Compound & Symmetry & System & Method & Remark & Result \\
\hline
monoclinic HfO$_2$ & P2$_1$/c & pair made of Ti at the Hf position and an interstitial N atom (Ti$_{\mathrm{Hf}}$–N$_{\mathrm{i}}$), charge 0, spin 1/2, about C1 symmetry, nucleus: O with 1 Ti at 1.94 Å and 2 Hf at 2.05 to 2.11 Å, 2.94 Å from the atom with the most spin & r2SCAN on HSE06 geometries & this charge is never the stable one; the sign means little, as η is near 1 & quadrupole coupling eQVzz/h of ¹⁷O -1.80 MHz \\
alpha-Al$_2$O$_3$ & - & pair made of Zn at the Al position and Zn at the Al position (Zn$_{\mathrm{Al}}$–Zn$_{\mathrm{Al}}$), charge -1, spin 1/2, about C1 symmetry, nucleus: O with 2 Al at 1.86 to 1.96 Å and 2 Zn at 1.96 to 2.08 Å, with the most spin & r2SCAN on HSE06 geometries & HSE06, which gave the structure, may spread the hole too far & quadrupole coupling eQVzz/h of ¹⁷O -7.82 MHz; net spin on the atom (in its Voronoi cell) 0.359 electrons \\
rutile (TiO$_2$) & - & pair made of Al at the Ti position and an interstitial H atom (Al$_{\mathrm{Ti}}$–H$_{\mathrm{i}}$), charge +1, spin 1/2, about C1 symmetry, nucleus: O with 3 Ti at 1.95 to 2.00 Å, 2.77 Å from the atom with the most spin & r2SCAN on HSE06 geometries & - & quadrupole coupling eQVzz/h of ¹⁷O 1.51 MHz; net spin on the atom (in its Voronoi cell) 0.029 electrons \\
HfSiO4 & I41/amd & Ti on Hf's site next to a vacancy of Si, charge -1, spin 1/2, about C2v symmetry, nucleus: O with 1 O at 1.31 Å and 2 Hf at 2.14 to 2.81 Å, with the most spin, mean of 2 alike & DD-PBE0 on HSE06 geometries & the sign means little, as η is near 1 & quadrupole coupling eQVzz/h of ¹⁷O -14.0 MHz \\
monoclinic ZrO$_2$ & P2$_1$/c & pair made of Nb at the Zr position and Sc at the Zr position (Nb$_{\mathrm{Zr}}$–Sc$_{\mathrm{Zr}}$), charge +1, spin 1/2, about C1 symmetry, nucleus: O with 3 Zr at 2.06 to 2.23 Å, 2.61 Å from the atom with the most spin & r2SCAN on HSE06 geometries & a lower, rearranged state exists & quadrupole coupling eQVzz/h of ¹⁷O -2.07 MHz; net spin on the atom (in its Voronoi cell) 0.103 electrons \\